Calculated properties

rev-vdW-DF2 gives adsorbed SiI₂CH₃ on Mo(110) a Bader charge on the adsorbate (net) of -0.53 e, a ΔΦ_ads at an area of 1.12 nm² per adsorbate of -0.61 eV and a highest adsorbate normal-mode frequency (harmonic approximation) of 2985 cm-1.

r2SCAN+rVV10 gives HBr adsorbed on fluorinated rutile TiO₂(110) with 5.2 terminal and 5.2 bridging F per nm² (not dissociated, surface concentration 0.87E14 cm-2) (remark: the surface is metastable, as it has a lower form) a Bader charge on the adsorbate (net, positive for electron loss) of 0.02 e and a VL shift upon adsorption of 0.13 eV.

rev-vdW-DF2 gives CH₃C(O)CHCC surface species on a CoSi₂(111) slab with silicon termination (remark: the surface itself rearranges) a Bader charge on the adsorbate (net) of -2.86 e, a ΔΦ_ads at an area of 1.12 nm² per adsorbate of -0.72 eV and a highest adsorbate normal-mode frequency (harmonic approximation) of 3080 cm-1.

r2SCAN+rVV10 predicts that HfF₄ on clean α-MoO₃(010) (not dissociated, surface concentration 0.77E14 cm-2) has a Bader charge on the adsorbate (net, positive for electron loss) of -0.03 e and a VL shift upon adsorption of 0.60 eV.

rev-vdW-DF2 predicts that Ni(CH3N(CH3)CH2C(CH3)O)(dmap) adsorbed on Si-terminated NiSi2(111) (dmap: 1-dimethylamino-2-propoxide) has a Bader charge on the adsorbate (net) of -1.47 e, a ΔΦ_ads at an area of 1.54 nm² per adsorbate of -1.23 eV and a highest adsorbate normal-mode frequency (harmonic approximation) of 3082 cm-1.

rev-vdW-DF2 gives CHNH* on Si-terminated t-MoSi₂(112) a Bader charge on the adsorbate (net) of -1.52 e, a ΔΦ_ads at an area of 1.24 nm² per adsorbate of -0.28 eV and a highest adsorbate normal-mode frequency (harmonic approximation) of 3397 cm-1.

rev-vdW-DF2 gives CH3CHC adsorbed on Al-terminated RuAl(100) a Bader charge on the adsorbate (net) of -1.47 e, a ΔΦ_ads at an area of 1.07 nm² per adsorbate of 0.01 eV and a highest adsorbate normal-mode frequency (harmonic approximation) of 3007 cm-1.

r2SCAN+rVV10 predicts that NF₃ adsorption complex on hydroxylated rutile SnO₂(110) (4.7 terminal OH/nm², 4.7 bridging OH/nm²) (not dissociated, surface concentration 0.78E14 cm-2) has a Bader charge on the adsorbate (net, positive for electron loss) of -0.02 e and a VL shift upon adsorption of 0.06 eV.